First-principles data

When a surface Ni atom (bonded to H and 5 Si, and to Si of the adsorbate; 0.2 Å above the adsorbate-free surface's top heavy atom) beside intact adsorbed SiH2(NMe2)2 on bare, unpassivated NiSi(010) (space group No. 62, Pnma setting, b shortest) (coverage 0.89 × 10¹⁴ cm⁻²) is calculated with r²SCAN ΔSCF on r²SCAN+rVV10 geometries (remark: its lab check passed, but had no case like this; the thin slab distorts; the surface is metastable, as it has a lower form), the nickel 2p3/2 core-electron binding energy shift (ΔCEBE) from the same level in the substrate is -0.52 eV, the Ni 2p3/2 BE shift from the substrate line (initial-state part only) is -0.31 eV and the screening component of the substrate-referenced nickel 2p3/2 binding-energy shift is -0.21 eV.